1. cubic NTi [Fm-3m], cleavage fracture along a (100) sheet of H_i defects, 2.79 H/nm² (1 per 4 in-plane primitive cells), charge-neutral cell, cleaved between planes 2.12 Å apart, Ti and N in the outermost layer of both faces: r²SCAN (remark: not checked against measurements) change in work of separation per H solute atom vs. the undoped crystal, without surface relaxation -1.01 eV, peak tensile stress in unrelaxed cleavage 27.5 GPa, change in peak cohesive stress (σ_max − σ_max,pure)/σ_max,pure -14.2 %
2. cubic Ir [Fm-3m], cleavage fracture along a (100) sheet of H_i defects, Γ_H = 27.08 nm⁻² (2 per primitive 2D cell), cell charge q = 0, cleaved between atomic planes spaced by 1.92 Å: r²SCAN+rVV10 on r²SCAN geometries (remark: not checked against measurements; the guests by themselves already part the crystal) change in work of separation per H solute atom vs. the undoped crystal, without surface relaxation -1.63 eV, peak cohesive stress in unrelaxed cleavage, approximated by the stress at r2SCAN's peak-stress opening 2.43 GPa, relative change in cohesive strength vs. the pure crystal (estimated at the r2SCAN peak-stress separation) -95.2 %
3. Al2O3 [R-3c], cleavage through a sheet of interstitial H in the (01-12) plane, corundum-type structure, 2.05 H per nm² or 1 per 2 primitive cells of the plane, neutral cell, cut between atomic planes 1.35 Å apart, with O outermost on both sides: r²SCAN+rVV10 on r²SCAN geometries (remark: not checked against measurements) change in work of separation per H solute atom vs. the undoped crystal, without surface relaxation -1.21 eV, peak cohesive stress in unrelaxed cleavage, approximated by the stress at r2SCAN's peak-stress opening 41.3 GPa, relative change in cohesive strength vs. the pure crystal (estimated at the r2SCAN peak-stress separation) -7.0 %